Cu2NiTi3S8 (R-3m), under biaxial strain of -0.8% in the (0001) plane
functional: DFT (PBE)
cell length a: 6.936 Å
lattice parameter c: 17.62 Å
ρ: 3.976 g cm⁻³
avg. NN distance rNN: 2.303 Å
smallest first-neighbour distance of titanium: 2.432 Å
maximum first-shell bond length around titanium: 2.442 Å

La3Mn4Pb4 (I-42m)
functional: DFT (PBE)
net spin moment: 0.00 Bohr magnetons per atom

Sr2AlNbO6 (P4/mmm), (100)-plane biaxial strain: -3%, cell clamped out of plane
functional: DFT-LDA
effective mass of electrons: 0.38 m0

Bi4S3Te3, nanosheet, uniaxial ΔL/L0 = +3% along the in-plane direction orthogonal to a shortest lattice vector
functional: DFT (PBEsol)
cell length a: 4.129 Å
b: 7.397 Å
avg. NN distance rNN: 2.899 Å
out-of-plane distance between the outermost atoms: 7.160 Å
smallest first-neighbour distance of sulfur: 2.735 Å
maximum first-shell bond length around sulfur: 3.226 Å